DFT results

We ran RPBE on S segregated to the coincidence interface between Cu(111) and C-terminated 3C-SiC(-1-1-1) (1 solute per 0.72 nm², 13:9 surface unit cell match, twist angle 13.9°, SiC strain -1.4% and -1.4%) (remark: the same calculation in r2SCAN missed its lab check; an idealized interface, with no sites tried inside the SiC; includes a transfer of charge that parted faces wouldn't have) and found that its Rice-Wang change in work of separation per solute atom, solute on the SiC fracture surface (negative if embrittling) is -0.59 eV. When F at the Σ5 symmetric tilt grain boundary on the (210) plane with [001] tilt axis in fcc Ir (one solute per 0.83 nm² of boundary area) is calculated with GGA-PBEsol (remark: only its sign in r2SCAN was checked against measurements; a lower, rearranged form isn't counted; the fracture surfaces are metastable), the change in Griffith work of interfacial separation per solute atom (Rice-Wang, negative if embrittling), solute kept at the site where cleavage finds it is -2.43 eV. We ran GGA-PBEsol on zinc at the coincidence-lattice interface of copper (111) with the titanium-terminated (111) face of TiN (1 solute per 0.66 nm², 4:3 surface unit cell match, twist angle 30°, TiN strain -2.4% and -2.4%) (remark: the same calculation in r2SCAN missed its lab check; an idealized interface, with no sites tried inside the TiN; the conductor would break within itself first) and found that its Rice-Wang change in work of separation per solute atom, solute on the TiN fracture surface (negative if embrittling) is 0.12 eV. We ran RPBE on interstitial F at the coincidence interface of Al3Sc(111) with Ti(0001) (one solute atom per 0.87 nm², matched at 1:4 surface cells, rotated by 0°, Ti strained by -1.6% and -1.6%) (remark: the same calculation in r2SCAN missed its lab check; an idealized interface, with no sites tried inside the Ti; the conductor would break within itself first) and found that its Rice-Wang change in work of separation per solute atom, solute on the Al3Sc fracture surface (negative if embrittling) is -1.32 eV.